{"formula": "RbKZn2Br6", "sg": "C2/c, no. 15", "xc": "r2SCAN+rVV10", "electron occupation of the 4p subshell per rubidium atom": 6.0, "barycentre of the filled part of the Rb 4p band referenced to the valence band edge Ev [eV]": -9.14, "electron occupation of the 3p subshell per potassium atom": 6.0, "barycentre of the filled part of the K 3p band referenced to the valence band edge Ev [eV]": -12.09, "electron occupation of the 3d subshell per zinc atom": 10, "barycentre of the filled part of the Zn 3d band referenced to the valence band edge Ev [eV]": -5.44}
{"formula": "Ag4AuSb", "sg": "Pm, no. 6", "xc": "DFT (r2SCAN)", "electron occupation of the 4d subshell per silver atom": 9.9, "occupied Ag 4d band center relative to the Fermi level [eV]": -4.80, "electron occupation of the 5d subshell per gold atom": 9.8, "occupied Au 5d band center relative to the Fermi level [eV]": -4.18, "electron occupation of the 5s subshell per antimony atom": 1.8, "occupied Sb 5s band center relative to the Fermi level [eV]": -9.34}
{"formula": "SrRuIn4", "sg": "Cmcm, no. 63", "xc": "DFT (r2SCAN)", "electron occupation of the 4d subshell per ruthenium atom": 7.7, "occupied Ru 4d band center relative to the Fermi level [eV]": -1.52, "electron occupation of the 5s subshell per indium atom": 1.2, "occupied In 5s band center relative to the Fermi level [eV]": -5.30, "electron occupation of the 5p subshell per indium atom": 2.1, "occupied In 5p band center relative to the Fermi level [eV]": -2.68}
{"formula": "Rb3Cu2ZnF9", "sg": "C2, no. 5", "xc": "r2SCAN+U", "electron occupation of the 4p subshell per rubidium atom": 6.0, "barycentre of the filled part of the Rb 4p band referenced to the valence band edge Ev [eV]": -7.69, "electron occupation of the 3d subshell per copper atom": 9.1, "barycentre of the filled part of the Cu 3d band referenced to the valence band edge Ev [eV]": -2.94, "electron occupation of the 3d subshell per zinc atom": 10, "barycentre of the filled part of the Zn 3d band referenced to the valence band edge Ev [eV]": -3.54}
{"formula": "Sr2AgSb", "sg": "Amm2, no. 38", "xc": "r2SCAN+rVV10", "electron occupation of the 4d subshell per silver atom": 9.9, "occupied Ag 4d band center relative to the Fermi level [eV]": -4.69, "electron occupation of the 5s subshell per antimony atom": 1.8, "occupied Sb 5s band center relative to the Fermi level [eV]": -8.93, "electron occupation of the 5p subshell per antimony atom": 4.8, "occupied Sb 5p band center relative to the Fermi level [eV]": -1.81}
{"formula": "La3SiN", "sg": "P4/mbm", "xc": "r2SCAN+rVV10", "electron occupation of the 2p subshell per nitrogen atom": 3.9, "occupied N 2p band center relative to the Fermi level [eV]": -3.18}
{"formula": "C10H20Cl2N2O2Si2", "sg": "P2_1/c, no. 14", "xc": "r2SCAN+rVV10", "electron occupation of the 2p subshell per carbon atom": 3.0, "barycentre of the filled part of the C 2p band referenced to the valence band edge Ev [eV]": -3.94, "electron occupation of the 2p subshell per oxygen atom": 4.6, "barycentre of the filled part of the O 2p band referenced to the valence band edge Ev [eV]": -3.62, "electron occupation of the 3p subshell per chlorine atom": 5.6, "barycentre of the filled part of the Cl 3p band referenced to the valence band edge Ev [eV]": -0.75}
{"formula": "La2CuAg3Sn4", "sg": "P-4m2, no. 115", "xc": "DFT (r2SCAN)", "electron occupation of the 5d subshell per lanthanum atom": 2.1, "occupied La 5d band center relative to the Fermi level [eV]": -2.09, "electron occupation of the 4f subshell per lanthanum atom": 0.2, "occupied La 4f band center relative to the Fermi level [eV]": -1.39, "electron occupation of the 3d subshell per copper atom": 9.7, "occupied Cu 3d band center relative to the Fermi level [eV]": -2.93}
{"formula": "C6H6OS4", "sg": "Cc, no. 9", "xc": "r2SCAN+rVV10", "electron occupation of the 2p subshell per carbon atom": 2.7, "barycentre of the filled part of the C 2p band referenced to the valence band edge Ev [eV]": -5.48, "electron occupation of the 1s subshell per hydrogen atom": 0.7, "barycentre of the filled part of the H 1s band referenced to the valence band edge Ev [eV]": -5.56, "electron occupation of the 2p subshell per oxygen atom": 4.5, "barycentre of the filled part of the O 2p band referenced to the valence band edge Ev [eV]": -4.49}
{"formula": "Sc5GeTe4", "sg": "I4/m, no. 87", "xc": "DFT (r2SCAN)", "electron occupation of the 5s subshell per tellurium atom": 1.7, "occupied Te 5s band center relative to the Fermi level [eV]": -12.69, "electron occupation of the 5p subshell per tellurium atom": 4.7, "occupied Te 5p band center relative to the Fermi level [eV]": -4.35}
{"formula": "CoCrGeO6", "sg": "P4_2nm, no. 102", "xc": "r2SCAN+U", "electron occupation of the 3d subshell per cobalt atom": 7.1, "occupied Co 3d band center relative to the Fermi level [eV]": -2.92, "electron occupation of the 3d subshell per chromium atom": 3.9, "occupied Cr 3d band center relative to the Fermi level [eV]": -3.63, "electron occupation of the 4s subshell per germanium atom": 0.6, "occupied Ge 4s band center relative to the Fermi level [eV]": -8.30}
{"formula": "KNd3Te8", "sg": "P2_1/c, no. 14", "xc": "r2SCAN+rVV10", "electron occupation of the 3p subshell per potassium atom": 6.0, "barycentre of the filled part of the K 3p band referenced to the valence band edge Ev [eV]": -13.98, "electron occupation of the 5d subshell per neodymium atom": 2.0, "electron occupation of the 5s subshell per tellurium atom": 1.8, "barycentre of the filled part of the Te 5s band referenced to the valence band edge Ev [eV]": -10.66, "electron occupation of the 5p subshell per tellurium atom": 4.4}